* K$_{3}$NaFe$_{2}$O$_{8}$ (space group P$\bar{3}$m1): r2SCAN+U electron DOS mass m$_{de}$ 5.6 m_e, effective density of states in the conduction band at 300 K 3.3e+20 per cm³, separation between the lowest conduction band and the next one of the same spin 0.02 eV, m$_{h}$* 13 m_e, m$_{h}$* (DOS) 12 m_e, VB effective density of states at 300 K 9.9e+20 per cm³